Compound  Space group  Functional  Mixing enthalpy with respect to F-43m GaN and F-43m BN [meV per atom]
Ga3BN4  P-43m  r2SCAN  205.3